Calculated properties

compound & symmetry & case & method & remark & surface energy [J/m2] \\
\hline
CaNd3Te4 & Cmmm & (021) surface & r²SCAN & - & 0.36 \\
Cu2Si2Y & I4/mmm, No. 139 & (1 0 3) facet & GGA-PBEsol & - & 1.52 \\
AlCo2Rh3S8 & R-3m, No. 166 & (02-21) facet & r2SCAN+rVV10 & - & 1.27 \\
LiNb3O5F6 & C2/c & (001) surface & r²SCAN & may be polar & 0.52 \\
Cu3Mn & I4/mmm, No. 139 & (1 0 0) facet & r²SCAN & - & 1.66 \\
Al11NO15 & P1, No. 1 & (0 0 1) facet & r²SCAN & - & 1.61 \\
BiGaNaSb3 & Pnma, No. 62 & (0 0 1) facet & r2SCAN+rVV10 & may be polar & 0.58 \\
Ca3Ag4I10 & P-1 & (011) surface & r²SCAN & - & 0.13 \\
tantalum digermanide & P6_222, No. 180 & (11-21) facet & r²SCAN & - & 1.47 \\
LaPd4Ag & Cmmm & (201) surface & r²SCAN & - & 1.22 \\
Zn4In2As3I5 & Cmm2 & (113) surface & r2SCAN+rVV10 & - & 0.41 \\
ZnPo & F-43m & (100) surface & r2SCAN+rVV10 & - & 0.43 \\
In4N4OZn & Cmc2_1, No. 36 & (0 1 0) facet & r2SCAN+rVV10 & - & 1.54 \\
WSe2 & R3m & (11-20) surface & r2SCAN+rVV10 & - & 1.52 \\
Ga2N2Sr & R-3m, No. 166 & (10-14) facet & r²SCAN & - & 0.57 \\
I4Sb & P-43m, No. 215 & (1 1 0) facet & r2SCAN+rVV10 & - & 0.11 \\
Ag3Ge3P6Sn2 & I-43m, No. 217 & (1 1 0) facet & r2SCAN+rVV10 & - & 1.04 \\
Al6O12W & R-3, No. 148 & (0001) facet & r²SCAN & - & 0.10 \\
calcium titanate & R-3, No. 148 & (10-14) facet & r²SCAN & - & 1.00 \\
MgNiO2 & P4/nmm, No. 129 & (0 0 1) facet & r2SCAN+U & - & 1.01 \\
Ge4S6Th & P-1, No. 2 & (3 0 -1) facet & r2SCAN+rVV10 & perhaps lowered by a distortion & 0.21 \\
ZnBeTe2 & I-42d & (110) surface & r2SCAN+rVV10 & - & 0.50 \\
Al3Re5 & P4/mmm, No. 123 & (0 0 1) facet & r²SCAN & - & 2.35 \\
NaO32ScTi15 & Pm, No. 6 & (0 0 1) facet & r²SCAN & - & 0.66 \\